Simulation summary

- the gas-phase reaction Hf(SiMe3)(NMe2)3 → Hf(NMe2)3 + SiMe3: PBE0-D3(BJ) r(Hf-Si), leaving ligand, reactant geometry 2.746 Å, total Wiberg-Mayer bond order to the leaving ligand 0.78, relaxed force constant (1/compliance constant) of the scissile bond 105 N/m, atoms-in-molecules (AIM) charge on the leaving ligand in the reactant -0.47 e, ΔE_elec for dissociation into unrelaxed fragments 290 kJ mol⁻¹